According to r2SCAN, Y3NiN (space group Cmcm) has a magnitude of e²qQ/h at the N site of 0.285 MHz and a position of the highest-frequency peak in the nitrogen NQR spectrum of 0.240 MHz.

According to r2SCAN+rVV10, K5Mn2S6 (space group C2/c) has a net magnetization of 0.0 μ_B/atom.

According to r2SCAN, Mg8Pd2Pt (space group Immm) has a volume of 18 Å3/atom.

At the r2SCAN+U level, LiGaV4O8 (space group I-4) shows a maximum spin moment within an atomic sphere of 1.45 μB and an energy of the lowest competing magnetic order relative to the lowest altermagnetic order of -2.4 meV per magnetic atom.